First-principles data

rhombohedral Cs3Ac3USe8 (R-3m, #166) by r²SCAN+rVV10 -> volume per atom 40 Å^3/atom
orthorhombic Sc4CS (Imma, #74) by DFT-r2SCAN -> volume per atom 19 Å^3/atom
tetragonal CaBi2Sb (P4/mmm, #123) by r²SCAN+rVV10 -> volume per atom 29 Å^3/atom
cubic Ag2ZrTeO6 (Fm-3m, #225) by DFT-r2SCAN -> volume per atom 13 Å^3/atom
orthorhombic VAu5 (Cmmm, #65) by DFT-r2SCAN -> volume per atom 17 Å^3/atom
monoclinic ordered IrGe0.5Si0.5 (P21/m, #11) by DFT-r2SCAN -> volume per atom 15 Å^3/atom
tetragonal Ba2Au3Zn4Al (P-4m2, #115) by DFT-r2SCAN -> volume per atom 23 Å^3/atom
tetragonal Mg5RhIn2 (I4/mmm, #139) by DFT-r2SCAN -> volume per atom 20 Å^3/atom
hexagonal Zr4SnC2P (P-6m2, #187) by DFT-r2SCAN -> volume per atom 17 Å^3/atom
tetragonal MgPt2Cu (I4/mmm, #139) by DFT-r2SCAN -> volume per atom 14 Å^3/atom
Mg2ScPN4 (Pmn21) by DFT-r2SCAN -> volume per atom 12 Å^3/atom
tetragonal Y5GaTe4 (I4/m, #87) by r²SCAN+rVV10 -> volume per atom 28 Å^3/atom
Tl3Mg2F7 (I4/mmm) by DFT-r2SCAN -> volume per atom 15 Å^3/atom
tetragonal TiW2B2 (P4/mbm, #127) by DFT-r2SCAN -> volume per atom 11 Å^3/atom
Ba5NiAu (C2/c) by DFT-r2SCAN -> volume per atom 49 Å^3/atom
rhombohedral CaSc2Cu9 (R-3m, #166) by DFT-r2SCAN -> volume per atom 15 Å^3/atom
orthorhombic Ca2PdF6 (Cmce, #64) by DFT-r2SCAN -> volume per atom 13 Å^3/atom
Ag7Te5 (C2/m) by r²SCAN+rVV10 -> volume per atom 25 Å^3/atom
Ni4Cu (Immm) by DFT-r2SCAN -> volume per atom 11 Å^3/atom
tetragonal CdWSbO6 (P42nm, #102) by r²SCAN+U -> volume per atom 12 Å^3/atom
tetragonal BaZnCm2S5 (I4/mcm, #140) by DFT-r2SCAN -> volume per atom 23 Å^3/atom
CsAgF5 (Immm) by DFT-r2SCAN -> volume per atom 18 Å^3/atom
MgVBO4 (Cmcm) by r²SCAN+U -> volume per atom 9 Å^3/atom
orthorhombic NdCoAl4 (Pmma, #51) by DFT-r2SCAN -> volume per atom 18 Å^3/atom
orthorhombic Ba2AgZrTe5 (Cmc21, #36) by r²SCAN+rVV10 -> volume per atom 33 Å^3/atom
tetragonal Ba5In2Sb (I4/mcm, #140) by DFT-r2SCAN -> volume per atom 44 Å^3/atom
hexagonal Sr2CoIn3 (P63/mmc, #194) by DFT-r2SCAN -> volume per atom 26 Å^3/atom
orthorhombic VCrMn3 (Cmcm, #63) by DFT-r2SCAN -> volume per atom 14 Å^3/atom
Ca2Pd6B (P4/mmm) by DFT-r2SCAN -> volume per atom 16 Å^3/atom
monoclinic sodium cerate (C2/m, #12) by DFT-r2SCAN -> volume per atom 14 Å^3/atom
monoclinic Na2AuF8 (C2/m, #12) by DFT-r2SCAN -> volume per atom 14 Å^3/atom
tetragonal Ba2YHO3 (P4/nmm, #129) by DFT-r2SCAN -> volume per atom 19 Å^3/atom